DFT results

With HSE06 on r²SCAN geometries, we obtain for an O atom (bonded to 3 In and 1 Ga; 3.41 Å from the defect) at interstitial H (charge +1; as a hydroxyl; nearest metals In at 2.6 Å, In at 2.6 Å, In at 3.0 Å, In at 3.4 Å and In at 3.4 Å) in amorphous In-Ga oxide (In:Ga = 1:1) (remark: such values missed their lab check; a learned potential made the glass) a quadrupole coupling C_Q of ¹⁷O of 2.71 MHz.
Calculations on an O atom (bonded to 2 In and 1 Zn; 3.08 Å from the defect) at an O vacancy with one H 2.1 Å away (charge -1; as H on metal; the missing O was bonded to 1 Ga and 3 Zn; the metals nearest to the vacant site are Ga at 1.7 Å, Zn at 1.8 Å, Zn at 2.0 Å, Zn at 2.6 Å and Zn at 2.7 Å) in amorphous InGaZnO4 (cooled at 270 K/ps) with r²SCAN (remark: such values missed their lab check; a learned potential made the glass; it may ionize in a larger cell; metals trap two of the electrons, and in HSE06 such forms are almost never as stable as charge +1; includes a lasting rearrangement of the glass) yield a quadrupole coupling C_Q of ¹⁷O of 4.74 MHz and a field-gradient asymmetry η of 0.04.
With LAK on r²SCAN geometries, we obtain for an O atom (bonded to 2 In and 1 Zn at 2.00 to 2.10 Å) in a-InZnO (In:Zn = 5:1) (quenched, defect-free, sample ID 4) (remark: such values missed their lab check; a learned potential made the glass) a quadrupole coupling C_Q of ¹⁷O of 3.11 MHz.
With HSE06 on r²SCAN geometries, we obtain for an O atom (bonded to 1 In and 2 Ga; 2.65 Å from the defect) at interstitial H (charge -1; as H on metal; nearest metals Ga at 1.8 Å, In at 1.9 Å, Ga at 2.8 Å, Ga at 3.0 Å and Zn at 3.2 Å) in a-InGaZnO (In:Ga:Zn = 1:4:1) (remark: such values missed their lab check; a learned potential made the glass; usually not the lowest form at this charge) a quadrupole coupling C_Q of ¹⁷O of 6.22 MHz.
With HSE06 on r²SCAN geometries, we obtain for an O atom (bonded to 3 In and 1 Zn; 3.61 Å from the defect) at an O vacancy (charge +2; the missing O was bonded to 2 In, 1 Ga and 1 Zn; nearest metals Zn at 2.3 Å, In at 2.5 Å, In at 2.7 Å, Ga at 2.9 Å and In at 3.1 Å) in a-InGaZnO (In:Ga:Zn = 3:1:1) (remark: such values missed their lab check; a learned potential made the glass) a quadrupole coupling C_Q of ¹⁷O of 2.29 MHz.
Calculations on an O atom (bonded to 3 In and 1 Zn; 3.29 Å from the defect) at an O vacancy holding one H (charge +1; as H on metal; the missing O was bonded to 4 In; nearest metals In at 1.9 Å, In at 2.4 Å, In at 2.4 Å, In at 2.8 Å and Zn at 3.5 Å) in a-InZnO (In:Zn = 2:1) with LAK on r²SCAN geometries (remark: such values missed their lab check; a learned potential made the glass) yield a quadrupole coupling C_Q of ¹⁷O of 1.60 MHz.
Calculations on an O atom (bonded to 1 In and 2 Zn at 1.88 to 2.09 Å) in a-InZnO (In:Zn = 1:1) (quenched, defect-free, sample ID 7) with r²SCAN with semicore states (remark: such values missed their lab check; a learned potential made the glass) yield a quadrupole coupling C_Q of ¹⁷O of 1.99 MHz.
Calculations on an O atom (neighbours Ga at 1.87 Å (which has 5 O), Ga at 1.97 Å (4 O), In at 2.03 Å (6 O); 3.56 Å from the defect) at an O vacancy (charge 0; the missing O was bonded to 4 Ga; nearest metals Ga at 1.9 Å, Ga at 1.9 Å, Ga at 2.4 Å, Ga at 2.8 Å and Ga at 3.1 Å) in a-InGaO (In:Ga = 1:5) with LAK on r²SCAN geometries (remark: such values missed their lab check; a learned potential made the glass; includes a lasting rearrangement of the glass) yield a quadrupole coupling C_Q of ¹⁷O of 4.12 MHz and a field-gradient asymmetry η of 0.51.